When Al-site Pb in Al4Ti2Hf (No. 139) (sublattice concentration 1/16) is calculated with DFT-HSE06, the ΔE_sub is 1.07 eV.

When In substituting for W in hexagonal WC (P-6m2) (1 in 18) is calculated with r²SCAN+D3(BJ), the ΔE_sub is 5.77 eV.

We ran r²SCAN-L on Al-site Si (site 1 of 3) in Al6Fe (No. 63) (sublattice concentration 1/24) (remark: doubtful: it includes the strain energy of another functional's geometry) and found that its ΔE_sub is 0.61 eV.

When Al-site Fe (site 3 of 5) in Al5InN4P2 (No. 8) (sublattice concentration 1/15) is calculated with DFT (LDA) (remark: doubtful: it includes the strain energy of another functional's geometry), the ΔE_sub is 2.32 eV.

When Ta-site Fe in 2Ha-tantalum(IV) selenide (sublattice concentration 1/8) is calculated with r²SCAN+rVV10, the ΔE_sub is 2.06 eV.

We ran MACE-MPA-0 (machine-learned potential) on Zr-site Ru in orthorhombic calcium zirconium trioxide (sublattice concentration 1/8) and found that its ΔE_sub is 7.42 eV.

We ran DFT (LDA) on Zr-site Co in AlB2-type zirconium boride (No. 191) (sublattice concentration 1/8) and found that its ΔE_sub is 4.84 eV.

When Sc-site Hf in Ni4ScLa (No. 216) (sublattice concentration 1/4) is calculated with r²SCAN+rVV10, the ΔE_sub is 0.52 eV.